DFT results

## amorphous In-Ga-Zn oxide (In:Ga:Zn = 4:1:1), O atom (neighbours In at 2.09 Å (which has 6 O), In at 2.13 Å (6 O), In at 2.13 Å (6 O); 2.45 Å from the defect) at an O vacancy holding one H (charge -1; as H on metal; the missing O was bonded to 4 In; nearest metals In at 1.6 Å, In at 2.0 Å, In at 2.3 Å, In at 2.7 Å and In at 3.8 Å)
r²SCAN results
remark: not checked against measurements; a learned potential made the glass; it may ionize in a larger cell; metals trap two of the electrons, and in HSE06 such forms are almost never as stable as charge +1; without the cell's charged background, about 0.2 eV higher per unit of positive charge; with the core hole its sign may differ
initial-state O 1s binding-energy shift (relative to its element's mean in the defect-free film): -0.71 eV
initial-state O 1s binding-energy shift (relative to the same atom without the defect): -0.71 eV

## a-InGaZnO (In:Ga:Zn = 1:3:2), O atom (bonded to 2 Ga and 1 Zn; 3.35 Å from the defect) at an O vacancy (charge +2; the missing O was bonded to 2 In and 1 Ga; nearest metals In at 2.2 Å, Ga at 2.8 Å, In at 3.0 Å, Zn at 3.2 Å and Ga at 3.3 Å)
r²SCAN results
remark: not checked against measurements; a learned potential made the glass; without the cell's charged background, about 0.2 eV higher per unit of positive charge; with the core hole its sign may differ
initial-state O 1s binding-energy shift (relative to its element's mean in the defect-free film): -0.18 eV
initial-state O 1s binding-energy shift (relative to the same atom without the defect): 0.05 eV

## InGaZnO4 with an amorphous structure, O atom (neighbours Ga at 1.92 Å (which has 4 O), In at 2.12 Å (5 O), Zn at 2.19 Å (4 O), In at 2.29 Å (4 O); 2.54 Å from the defect) at an O vacancy holding one H (charge -1; as H on metal; the missing O was bonded to 3 In and 1 Zn; nearest metals In at 1.7 Å, Zn at 1.7 Å, In at 2.1 Å, In at 2.5 Å and Ga at 3.6 Å)
r²SCAN results
remark: not checked against measurements; a learned potential made the glass; it may ionize in a larger cell; metals trap two of the electrons, and in HSE06 such forms are almost never as stable as charge +1; without the cell's charged background, about 0.2 eV higher per unit of positive charge; with the core hole its sign may differ
initial-state O 1s binding-energy shift (relative to its element's mean in the defect-free film): 0.63 eV
initial-state O 1s binding-energy shift (relative to the same atom without the defect): 0.34 eV

## amorphous In-Ga-Zn oxide (In:Ga:Zn = 1:2:1), O atom (bonded to 1 In, 2 Ga and 1 Zn; 2.75 Å from the defect) at interstitial H (charge -1; as H on metal; nearest metals In at 1.7 Å, Ga at 2.5 Å, Ga at 3.1 Å, Ga at 3.1 Å and In at 3.2 Å)
r²SCAN results
remark: not checked against measurements; a learned potential made the glass; usually not the lowest form at this charge; without the cell's charged background, about 0.2 eV higher per unit of positive charge; with the core hole its sign may differ
initial-state O 1s binding-energy shift (relative to its element's mean in the defect-free film): 0.32 eV
initial-state O 1s binding-energy shift (relative to the same atom without the defect): -0.48 eV